Simulation summary

Compound; Symmetry; Case; Theory; Result
VWB4; Pmmm; -2% uniaxial strain along [100]; r2SCAN; "near-Fermi-level density of states (DOS, window half-width ≈ 0.2 eV) 0.428 states/eV per atom; strain energy 6.201 meV atom⁻¹; σ (uniaxial, tension positive) -11.94 GPa"
Cd3NbAu4; P4/mmm; -; PBEsol; "near-Fermi-level density of states (DOS, window half-width ≈ 0.2 eV) 0.420 states/eV per atom; Hill shear modulus 31.14 GPa; polycrystalline Young's modulus (Hill) 86.66 GPa; stiffness matrix element C11 158.5 GPa; stiffness matrix element C12 119.7 GPa; stiffness matrix element C13 121.7 GPa"